Simulation summary

| compound | space group | theory | r2SCAN band gap with spin-orbit coupling [eV] |
|---|---|---|---|
| UCs₂As₂S₆ | C2/m, no. 12 | r2SCAN + SOC | 0.77 |
| Sr₂GeSe₂S₂ | Ama2, no. 40 | r2SCAN + SOC | 2.54 |
| WLaO₄F | C2/m, no. 12 | r2SCAN + SOC | 4.86 |
| SrCa(O2)2 | C2 | r2SCAN + SOC | 3.58 |